Simulation summary

r²SCAN run on SrCaRuO4 (strontium calcium ruthenium oxide) (space group I4mm) finished: permittivity at 633 nm (ε1) = 4.7, permittivity at 633 nm (ε2) = 0.17
r²SCAN run on LaFe4B (space group P6/mmm) finished: interband ε2 (0.5 eV) = 65, interband ε2 (0.75 eV) = 42, interband ε2 (1 eV) = 33, interband ε2 (1.25 eV) = 29, interband ε2 (1.5 eV) = 27, interband ε2 (2 eV) = 24
r²SCAN run on B20 RuSi finished: electrons per atom (filled shells, Ru 4d) = 7.5, band centre from the valence band top (filled shells, Ru 4d) = -3.23 eV, electrons per atom (filled shells, Si 3p) = 2.6, band centre from the valence band top (filled shells, Si 3p) = -4.77 eV
r2SCAN+U run on LaCoB3O7 (space group Cmme) finished: mean Bader basin volume (La) = 17.9 Å³, mean Bader basin volume (Co) = 9.1 Å³, mean Bader basin volume (B) = 1.2 Å³, mean Bader basin volume (O) = 11.5 Å³
r²SCAN run on PtAu2Zn2 intermetallic (space group Cmmm) finished: mean interband ε2 from 800 to 2500 nm = 22
r2SCAN+rVV10 run on CrAt3 (space group R-3) finished: net moment = 0.75 μB per atom
r²SCAN run on LaRhAl (space group Pnma) finished: electrons per atom (filled shells, Al 3p) = 1.9, band centre from the Fermi level (filled shells, Al 3p) = -2.41 eV
r2SCAN+rVV10 run on K2Pu2ZrSe6 (potassium plutonium zirconium selenide) (space group C2/m) finished: mean Bader charge (K) = 0.81 e, mean Bader charge (Pu) = 1.73 e, mean Bader charge (Zr) = 2.07 e, mean Bader charge (Se) = -1.19 e
r²SCAN run on Ni3ZnGa3 intermetallic (space group Ia-3d) finished: states at the Fermi level = 0.33 per eV per atom
r2SCAN+rVV10 run on PbGa2I6 (lead gallium iodide) (space group R3) finished: electrons per atom (filled shells, Pb 6s) = 2.0, band centre from the valence band top (filled shells, Pb 6s) = -7.42 eV, electrons per atom (filled shells, Pb 6p) = 1.6, electrons per atom (filled shells, Ga 4s) = 1.1, band centre from the valence band top (filled shells, Ga 4s) = -6.49 eV, electrons per atom (filled shells, Ga 4p) = 1.8
r²SCAN run on Ca2Zn3Ga4Al intermetallic (space group P-4m2) finished: absorption of a small sphere in water (400 to 700 nm) = 11 μm²/μm³, absorption of a small sphere in water (700 to 1350 nm) = 5.9 μm²/μm³
r2SCAN+rVV10 shifted to the HSE06 gap run on IrSbSe4 (space group C2/m) finished: refractive index at long wavelengths = 3.69, electronic permittivity = 13.7, refractive index at 589 nm = 4.27, birefringence at long wavelengths = 0.497, birefringence at 589 nm = 1.715, onset of direct absorption at 1 per μm = 1.15 eV
r²SCAN run on Ta2NbMn intermetallic (space group P4/mmm) finished: energy of formation = 0.00 eV per atom
r²SCAN run on YbY2RhPd2Pb3 (space group Amm2) finished: electrons per atom (filled shells, Pb 6p) = 2.8, band centre from the Fermi level (filled shells, Pb 6p) = -2.66 eV
r²SCAN run on MgHf(SO4)3 (space group R3c) finished: mean Bader charge (Mg) = 1.81 e, mean Bader charge (Hf) = 2.86 e, mean Bader charge (S) = 4.17 e, mean Bader charge (O) = -1.43 e
r²SCAN run on Mg2Zn intermetallic (space group P-62m) finished: resistivity times mean free path along worst axis = 15.7 ×10⁻¹⁶ Ω m²
r²SCAN run on YTh2P3 (yttrium thorium phosphide) (space group Immm) finished: states at Fermi level with spin-orbit coupling = 0.44 per eV per atom
r2SCAN+rVV10 run on Sn4As3Se (space group C2/m) finished: resistivity times mean free path along worst axis = 11.4 ×10⁻¹⁶ Ω m²
r2SCAN+rVV10 run on SnSb2Te4 (space group R-3m) finished: energy above hull = 1 meV/atom, cohesive energy = 2.90 eV/atom, density = 6.37 g/cm³, formation energy with spin-orbit coupling = -0.166 eV/atom [lab value: density = 6.493 g/cm³ (trigonal, calculated from lattice parameters), formation enthalpy = -140.4 kJ/mol (298 K, EMF)]
r²SCAN run on HfZn intermetallic (space group Pm-3m) finished: plasma frequency = 2.80 eV, rms Fermi velocity = 4.77 ×10⁵ m/s, resistivity times mean free path = 31.2 ×10⁻¹⁶ Ω m²
r2SCAN+U+rVV10 run on AgMnI4 (space group I-4) finished: resistivity times mean free path along worst axis = 45.7 ×10⁻¹⁶ Ω m², spin polarisation of current = 100 %
r²SCAN run on Ca6Zn5Si (calcium zinc silicide) (space group Cmmm) finished: plasma frequency = 4.13 eV, rms Fermi velocity = 5.88 ×10⁵ m/s, resistivity times mean free path = 18.3 ×10⁻¹⁶ Ω m², lowest plasma frequency = 3.69 eV, highest plasma frequency = 4.38 eV, resistivity times mean free path along best axis = 16.3 ×10⁻¹⁶ Ω m²
r²SCAN run on MnCoSb2 (manganese cobalt antimonide) (space group Pmma) finished: largest spin moment within a sphere = 3.65 μB, mean spin splitting in the top 1 eV of filled states = 0.065 eV, mean spin splitting in the bottom 1 eV of empty states = 0.11 eV, best other order less best altermagnet = 16 meV per magnetic atom
r2SCAN+rVV10 run on PdAu2F8 (palladium gold fluoride) (space group C2/m) finished: mean Bader charge (Pd) = 1.77 e, mean Bader charge (Au) = 1.34 e, mean Bader charge (F) = -0.56 e
r²SCAN run on Ba2Pt3O8 (barium platinum oxide) (space group R-3m) finished: calculated least direct gap = 0.69 eV, calculated band gap with spin-orbit coupling = 0.64 eV
r²SCAN run on HfPd14Al intermetallic (space group P4/mmm) finished: mean Bader basin volume (Hf) = 11.9 Å³, mean Bader basin volume (Pd) = 15.9 Å³, mean Bader basin volume (Al) = 7.2 Å³
r²SCAN run on CaAg(CO3)2 (space group C2/c) finished: electron density of states mass = 9.2 m_e, effective density of conduction states at 300 K = 7e+20 per cm³, distance to the next conduction band of its spin = 0.00 eV, hole mass = 2.3 m_e, hole density of states mass = 2.2 m_e, effective density of valence states at 300 K = 8.4e+19 per cm³
r²SCAN run on LaCe2PbSn6 intermetallic (space group Cmmm) finished: nearest neighbours (Sn–Sn) = 3.03 Å, nearest neighbours (Ce–Sn) = 3.28 Å, nearest neighbours (La–Pb) = 3.28 Å
r²SCAN run on Ag2O (space group Cmcm) finished: energy above hull = 29 meV/atom, cohesive energy = 2.98 eV/atom, density = 8.15 g/cm³ [lab value: Ag2O (Pn-3m): cohesive energy = 849.32 kJ/mol (298 K); Ag2O (cubic, Pn-3m): density = 7.143 g/cm³ (289.8 K)]
r2SCAN+rVV10 run on Ba3GaSb3 (barium gallium antimonide) (space group Cmce) finished: calculated least direct gap with spin-orbit coupling = 0.24 eV
r²SCAN run on Mg3Al8 intermetallic (space group C2/m) finished: interband ε2 (0.5 eV) = 153, interband ε2 (0.75 eV) = 84, interband ε2 (1 eV) = 54, interband ε2 (1.25 eV) = 39, interband ε2 (1.5 eV) = 34, interband ε2 (2 eV) = 29
r2SCAN+rVV10 shifted to the HSE06 gap run on C10H15Cl (space group P-1) finished: onset of direct absorption at 1 per μm = 6.95 eV, calculated onset above band gap = 0.30 eV, onset of direct absorption at 10 per μm = 7.43 eV, direct absorption at 589 nm = 0.00 per μm, efficiency of an ideal solar cell 0.5 μm thick by direct absorption = 0.0 %